crystal  space group  method  remark  maximum zone-center phonon frequency (no LO-TO splitting) [cm^-1]
InSbS3  Pmn21  r²SCAN+D3(BJ)  without LO-TO splitting  349
NbLaS4  C2/c  DFT-PBEsol  without LO-TO splitting  416